Calculated properties

formula & space group & system & theory & remark & result \\
\hline
As2 La1 Ni4 & P4₂/mnm, #136 & - & PBE & - & net magnetic moment 0.0 μB per atom \\
ordered CuGa₀.₅Al₀.₅O₂ & P-3m1, #164 & (0001)-plane biaxial strain: -1% & PBEsol & - & lattice constant a 2.882 Å; lattice constant c 11.41 Å; density 5.820 g/cm³; mean distance to the nearest neighbour 1.874 Å; shortest distance from Al to its first shell of neighbours 1.919 Å; longest distance from Al to its first shell of neighbours 1.919 Å \\
NiAs-type MoN & - & uniaxially strained by +1% along [0001] & LDA & - & density of states within about 0.2 eV of the Fermi level 0.802 states/eV per atom; mean Fermi velocity 3.616 10⁵ m/s \\
Ba1 Hf1 O6 Pb1 Sr1 & F-43m, #216 & - & r²SCAN & doubtful & hole mass (harmonic mean over directions) 1.269 m_e \\
Al1 Zn1 & P4/mmm, #123 & - & LDA & - & density 5.005 g/cm³; mean distance to the nearest neighbour 2.593 Å; lattice constant a 3.438 Å; lattice constant c 2.593 Å; mean distance from the Al site to its 14 nearest neighbours 2.927 Å \\
Ga1 In1 Mg1 O4 & R3m, #160 & - & PBE & - & density 5.359 g/cm³; mean distance to the nearest neighbour 2.011 Å; lattice constant a 3.384 Å; lattice constant c 25.58 Å; mean distance from the Mg site to its 4 nearest neighbours 2.004 Å \\
C3 Ge1 Pb4 & P3m1, #156 & - & rev-vdW-DF2 & - & density of states within about 0.2 eV of the Fermi level 0.303 states/eV per atom \\
Cu1 O4 Zn3 & P3m1, #156 & - & MACE-MPA-0 (machine-learned potential) & - & shear modulus (Hill average) 31.04 GPa; Young's modulus (Hill average) 86.18 GPa; elastic constant C11 178.2 GPa; elastic constant C12 116.6 GPa; elastic constant C13 95.65 GPa; elastic constant C33 183.4 GPa \\
ordered Sn₀.₅Si₀.₅O₂ & Cmmm, #65 & (010)-plane biaxial strain: -0.75% & rigid-ion Morse (force field) & - & volume 10 Å³ per atom \\
FePtNi2 & Pmmm & -0.8% biaxial strain in the (001) plane & r²SCAN & - & density of states within about 0.2 eV of the Fermi level 0.752 states/eV per atom; mean Fermi velocity 3.470 10⁵ m/s; spin polarisation near the Fermi level -56.91 %; largest spin moment on one atom 3.119 μB \\
F2 Hf1 Mo1 N2 & P-4m2, #115 & using the HfZrN₂F₂ cell parameters & PBE & - & net magnetic moment 0.3 μB per atom \\
C2 K2 Pt1 & P-3m1, #164 & - & LDA & - & lowest optical phonon at the zone centre (negative if imaginary) 58.14 cm⁻¹ \\